First-principles data

LDA predicts that Mn₂K₂O₃ [P2₁/c] has a net spin moment of 1.4 μ_B/atom.

MACE-MPA-0 (machine-learned potential) predicts that W₃Si [P4₂/nbc] has an E_f of -0.1 eV/atom.

Stillinger-Weber (force field) predicts that HgZnSSe [R3m] (remark: without LO-TO splitting) has a top zone-centre optical mode of 444 cm^-1.

PBEsol gives MgCdZn2O4 [Amm2] (+0.8% uniaxial strain along [010]) a harmonic average of the effective mass of holes over crystal directions of 0.476 m_e, a strain energy E_s of 0.158 meV per atom and a uniaxial stress σ (positive in tension) of 0.754 GPa.